Calculated properties

Compound & Case & Theory & Remark & Result \\
\hline
amorphous In-Ga-Zn-O (In:Ga:Zn = 1:1:4) & Zn atom (bonded to 4 O and 1 H; to 4 O without the defect; 1.89 Å from the defect) at an O vacancy holding one H (charge +1; as H on metal; the missing O was bonded to 2 Ga and 1 Zn; nearest metals Zn at 1.9 Å, Ga at 1.9 Å, Ga at 1.9 Å, Ga at 3.2 Å and Ga at 3.4 Å) & HSE06 on r2SCAN geometries & such values missed their lab check; a learned potential made the glass & ⁶⁷Zn quadrupole coupling C_Q (eQV_zz/h) -16.1 MHz \\
amorphous gallium zinc oxide with an atomic Ga:Zn ratio of 1:1 & Zn atom (bonded to 4 O; 3.02 Å from the defect) at interstitial H (charge +1; as a hydroxyl; nearest metals Ga at 2.4 Å, Ga at 2.6 Å, Zn at 2.6 Å, Zn at 2.6 Å and Zn at 2.6 Å) & LAK on r2SCAN geometries & such values missed their lab check; a learned potential made the glass; includes a lasting rearrangement of the glass & ⁶⁷Zn quadrupole coupling C_Q (eQV_zz/h) -7.3 MHz \\
amorphous InGaZnO$_4$ (a-InGaZnO$_4$) & Zn atom (bonded to 4 O at 1.94 to 1.99 Å), quenched structure 6, no defects & r2SCAN with semicore states & such values missed their lab check; a learned potential made the glass & ⁶⁷Zn quadrupole coupling C_Q (eQV_zz/h) -14.4 MHz \\
amorphous In-Ga-Zn-O (In:Ga:Zn = 1:2:1) & Zn atom (bonded to 4 O; 3.94 Å from the defect) at an O vacancy holding two H (charge 0; as two H on metals; the missing O was bonded to 1 Ga and 3 Zn; nearest metals Zn at 1.7 Å, Zn at 1.9 Å, Zn at 1.9 Å, Ga at 2.4 Å and In at 3.5 Å) & LAK on r2SCAN geometries & such values missed their lab check; a learned potential made the glass; includes a lasting rearrangement of the glass & ⁶⁷Zn quadrupole coupling C_Q (eQV_zz/h) -21.3 MHz \\
amorphous In-Ga-Zn oxide (In:Ga:Zn = 3:1:2) & Zn atom (bonded to 5 O at 1.94 to 2.39 Å), defect-free, quenched sample 1 & r2SCAN with semicore states & such values missed their lab check; a learned potential made the glass & ⁶⁷Zn quadrupole coupling C_Q (eQV_zz/h) -15.2 MHz \\
amorphous In-Ga-Zn oxide (In:Ga:Zn = 5:1:6) & Zn atom (bonded to 4 O at 1.89 to 2.04 Å), defect-free, quenched sample 1 & LAK on r2SCAN geometries & such values missed their lab check; a learned potential made the glass & ⁶⁷Zn quadrupole coupling C_Q (eQV_zz/h) -23.4 MHz \\
amorphous In-Ga-Zn oxide (In:Ga:Zn = 2:1:1) & Zn atom (bonded to 4 O at 1.91 to 2.13 Å), defect-free, quenched sample 5 & r2SCAN & such values missed their lab check; a learned potential made the glass & ⁶⁷Zn quadrupole coupling C_Q (eQV_zz/h) 28.1 MHz; η (EFG) 0.40 \\
amorphous In-Ga-Zn-O (In:Ga:Zn = 4:2:3) & Zn atom (bonded to 4 O; 3.49 Å from the defect) at interstitial H (charge +1; as a hydroxyl; nearest metals Ga at 2.4 Å, In at 2.7 Å, Ga at 2.8 Å, In at 2.8 Å and In at 2.8 Å) & LAK on r2SCAN geometries & such values missed their lab check; a learned potential made the glass & ⁶⁷Zn quadrupole coupling C_Q (eQV_zz/h) 24.6 MHz \\